First-principles data

Zr3PtNiAuZn3 [P3], neutral Au-on-Zn antisite, 27-atom cell / DFT (PBEsol) / N(E) within ~0.4 eV of E$_{F}$ 0.618 states/eV per atom
L10 VRh, point defect $\mathrm{Zr_{V}}$, 1 in every 16 substituted / r2SCAN+SOC / N(E) within ~0.4 eV of E$_{F}$ 1.017 states/eV per atom